Calculated properties

According to HSE06, silicon substituting for aluminum (Si_Al) in tetragonal ordered AlSb₀.₅As₀.₅ in P-4m2, tetragonal has a transition level ε(+/0) measured from the VBM of 1.36 eV and a transition level ε(+/0) measured down from the CBM of 0.02 eV.
At the r²SCAN level, the (20-1) surface of Ba2Ta6O15(TeO3)2 in C2/m (ending in half a plane of O over 3 O) shows a surface energy per unit area of 0.86 J m⁻².
At the r2SCAN with HSE06 band edges level, nitrogen substituting for oxygen (N_O) in orthorhombic calcium orthostannate (Ca₂SnO₄) in Imma, orthorhombic (Wyckoff position 8h (0, 0.04, 0.25), at the chemical potential limit most favourable to the defect) shows a formation energy in the 0 charge state with the Fermi level at the valence band maximum of 2.92 eV and a formation energy in the -1 charge state with the Fermi level at the valence band maximum of 5.22 eV.
At the r²SCAN level, Laᵢ diffusion in tetragonal ordered In₀.₅Ga₀.₅As in P-4m2, tetragonal (ordered zinc-blende, charge state +3) shows a migration energy barrier E_m parallel to the (0 0 1) plane of 0.78 eV and a 3D migration energy E_m (upper bound) of 1.15 eV.